ordered AlSb0.125As0.875 [F-43m], aluminum-site erbium (ErAl), an ordered alloy, on the 16e site with 4 As neighbours at a mean 2.48 Å, with the pure elements as reservoirs
functional: rev-vdW-DF2 with HSE06 band edges
remark: the guest's 4f shell is frozen; not checked against measurements
ΔH_f (E_F = E_VBM + E_g/2): -0.15 eV
defect charge state q (E_F at midgap): 0.00 e

the aqueous cleavage of the Ti-N bond of TiF3-NHTi(OH)3 (a cluster model of the oxidised surface of a nitride of Ti) by H3PO4, 3 further explicit waters, etchant at 1 mol/L, a path on which the metal first binds the new group
functional: ωB97M-V/SMD//B3LYP-D4
remark: this method missed its lab check; rough, as its top isn't a saddle; the metal has fewer neighbors than in many solids, so may react far more easily than its film; the metal may hold too few waters; ωB97M-V's barriers on metals are below measured ones; forms with a further bridge, which can be much lower, were left out
overall free-energy barrier ΔG‡ (25 °C, largest climb from the reactants or any earlier minimum): 35.4 kJ mol⁻¹
common logarithm of the transition-state theory (TST) rate per bond per second in 1 molar etchant at 25 °C: 6.6

glassy LaAlO3, reaction Al-O + CH3OH → Al-OCH3 + H-O of one molecule with one Al-O bond, at one 1.75 Å bond picked as typical, with the attacked Al bonded to 4 O, and the leaving O to 2 Al and 2 La at angles of 85°, 121° and 126° to the bond
functional: r²SCAN+rVV10
remark: a learned potential made the glass; other bonds change too; the attacked bond doesn't fully break
zero-point energy correction to the reaction energy (relative to the free gas and the empty glass): 0.11 eV

gaseous RuH2F2, name: difluorodihydridoruthenium
functional: G0W0@ωB97X-D3(BJ)//ωB97X-D3(BJ)
remark: not checked against measurements
BE of occupied level 1 (levels counted from the highest, degeneracies grouped): 10.8 eV
BE of occupied level 2 (levels counted from the highest, degeneracies grouped): 11.2 eV
BE of occupied level 3 (levels counted from the highest, degeneracies grouped): 11.8 eV
BE of occupied level 4 (levels counted from the highest, degeneracies grouped): 13.4 eV
BE of occupied level 5 (levels counted from the highest, degeneracies grouped): 14.0 eV
BE of occupied level 6 (levels counted from the highest, degeneracies grouped): 14.1 eV

the product complex of the gas-phase protolysis WOF4 + HBr → WOBrF3 + HF, singlet
functional: ωB97X-D3(BJ)
ΔS(298 K, 1 bar) relative to separated reactants: -119.8 J/(mol K)
Hirshfeld charge of the first reactant fragment: -0.09 e

amorphous In2O3, O atom (bonded to 4 In; 3.46 Å from the defect) at an O vacancy (charge +2; the missing O was bonded to 3 In; nearest metals In at 2.1 Å, In at 2.2 Å, In at 2.4 Å, In at 2.8 Å and In at 3.3 Å)
functional: HSE06 on r²SCAN geometries
remark: such values missed their lab check; a learned potential made the glass
C_Q(¹⁷O): -3.21 MHz

O1 Zn1, oxygen-site nitrogen (NO), neutral, 1 unpaired electron, 1e20 defects/cm³
functional: r²SCAN + T-matrix and Boltzmann transport
remark: this method missed its lab check; leaves out scattering by the defect's spin or reorientation; the change in the bonds probably reaches beyond the atoms calculated
mode-averaged phonon-defect scattering rate at 1.5 THz with only the interatomic force constants (IFCs) perturbed: 2.2 ns⁻¹
mode-averaged phonon-defect scattering rate at 2 THz with only the interatomic force constants (IFCs) perturbed: 6.0 ns⁻¹
mode-averaged phonon-defect scattering rate at 3 THz with only the interatomic force constants (IFCs) perturbed: 16 ns⁻¹
mode-averaged phonon-defect scattering rate at 4 THz with only the interatomic force constants (IFCs) perturbed: 13 ns⁻¹

4H-SiC, chlorine–gallium complex (ClC–GaSi), 4H polytype, charge +1, Cs symmetry, atom: the defect's Cl, with 3 Si and 1 Ga as neighbours
functional: HSE06 at r²SCAN's lattice
highest single-atom vibrational wavenumber with all other atoms frozen: 308 cm⁻¹